Computed values

HSE06@PBE gives the (001) surface of KF in Fm-3m (10.6 Å film) a calculated E_gap of 7.16 eV. In the lab, bulk KF (Fm-3m) shows a band gap of 10.8 eV.
PW91 gives a (110) slab of GeSiO4 in C2221 (5.0 Å film) a calculated E_gap of 4.51 eV.